{"formula": "trigonal W₃MoSe₃Te₅", "sg": "No. 156", "case": "Sc dopant on a W site (next to 6 Se), substituted fraction x = 1/9", "xc": "SOGGA11", "remark": "doubtful: it includes the strain energy of another functional's geometry", "ΔE_sub [eV]": -1.3}
{"formula": "tetragonal ZrPdIn₅", "sg": "No. 123", "case": "Ni dopant on a Pd site, substituted fraction x = 1/4", "xc": "LDA", "remark": "doubtful: it includes the strain energy of another functional's geometry", "ΔE_sub [eV]": 0.6}
{"formula": "tetragonal WGe₂", "sg": "No. 139", "case": "Hf dopant on a W site, substituted fraction x = 1/9", "xc": "HSE06", "ΔE_sub [eV]": -0.9}
{"formula": "Mo3Te4", "sg": "R-3", "case": "V substituting for Mo, 1 in 12", "xc": "r2SCAN", "ΔE_sub [eV]": 0.0}
{"formula": "scheelite-type ZrSiO₄", "case": "As dopant on an O site, substituted fraction x = 1/16", "xc": "N12", "remark": "doubtful: it includes the strain energy of another functional's geometry", "ΔE_sub [eV]": 9.1}
{"formula": "monoclinic Cd₂P₃I", "sg": "No. 15", "case": "Te dopant on an I site, substituted fraction x = 1/6", "xc": "r²SCAN+D4", "ΔE_sub [eV]": 1.5}
{"formula": "Th2Pd2In", "sg": "P4/mbm", "case": "Ga substituting for In, 1 in 6", "xc": "vdW-DF2", "remark": "doubtful: it includes the strain energy of another functional's geometry", "ΔE_sub [eV]": 0.1}
{"formula": "trigonal ZrSnS₂Te₂", "sg": "No. 156", "case": "Sb dopant on a Sn site (next to 6 Te), substituted fraction x = 1/8", "xc": "HSE06", "remark": "doubtful: it includes the strain energy of another functional's geometry", "ΔE_sub [eV]": 0.4}
{"formula": "Mg5Pd4Ni", "sg": "P4/mmm", "case": "Co substituting for Pd (next to 8 Mg, 1 Ni and 5 Pd), 1 in 16", "xc": "r2SCAN", "remark": "doubtful", "ΔE_sub [eV]": 2.2}
{"formula": "monoclinic ordered Ge₀.₂₅Si₀.₇₅", "sg": "No. 6", "case": "Bi dopant on a Ge site (next to 3 Ge and 1 Si), substituted fraction x = 1/8", "xc": "WC", "remark": "doubtful: it includes the strain energy of another functional's geometry", "ΔE_sub [eV]": 1.3}
{"formula": "rhombohedral Y₃ScO₆", "sg": "No. 148", "case": "Zn dopant on a Sc site (site 1 of 2), substituted fraction x = 1/4", "xc": "HSE06", "remark": "doubtful: it includes the strain energy of another functional's geometry", "ΔE_sub [eV]": 8.3}
{"formula": "alpha-Ti₂O₃", "case": "C dopant on an O site, substituted fraction x = 1/24", "xc": "PBEsol", "ΔE_sub [eV]": 4.9}
{"formula": "HfSn2PtS8", "sg": "P3m1", "case": "Se substituting for S (site 6 of 8), 1 in 24", "xc": "PBEsol", "remark": "doubtful: it includes the strain energy of another functional's geometry", "ΔE_sub [eV]": 0.2}
{"formula": "orthorhombic Hf₄SiN₂", "sg": "No. 63", "case": "In dopant on a Si site, substituted fraction x = 1/4", "xc": "MS-B86bl", "remark": "doubtful: it includes the strain energy of another functional's geometry", "ΔE_sub [eV]": 1.8}
{"formula": "orthorhombic BaAu₂GaGe", "sg": "No. 67", "case": "In dopant on a Ga site, substituted fraction x = 1/6", "xc": "SG4", "remark": "doubtful: it includes the strain energy of another functional's geometry", "ΔE_sub [eV]": 0.2}
{"formula": "rhombohedral Ga₂Al₅P₇", "sg": "No. 160", "case": "Si dopant on a P site (site 5 of 7), substituted fraction x = 1/21", "xc": "N12", "remark": "doubtful: it includes the strain energy of another functional's geometry", "ΔE_sub [eV]": 2.8}